DFT results

At the transition-state theory on r2SCAN+rVV10 level, the reaction [C11H19O2]* + Hf(NMe2)4 → NMe2* + [C11H19O2]Hf(NMe2)3 (Hf(NMe2)4 = tetrakis(dimethylamido)hafnium) at a full inhibitor layer of 2,2,6,6-tetramethyl-3,5-heptanedione (enol) (bound by Hthd + OH* → C11H19O2* + H2O; 1.4 per nm²) on non-crystalline SiO2 with 4.1 surface OH groups per square nanometer (1.45 nm² supercell, gas pressure 10 Pa) (remark: not checked against measurements; a higher saddle may lie on the way; one patch of a glass that a learned potential made; the reference layer relaxed to a lower form; the slab has a lower form; with estimated vibrations) shows a log10(r_net / s⁻¹) per site at 150 °C, competing reactions neglected of -34.7, a log10(r_net / s⁻¹) per site at 250 °C, competing reactions neglected of -29.1 and a log10(r_net / s⁻¹) per site at 350 °C, competing reactions neglected of -25.3.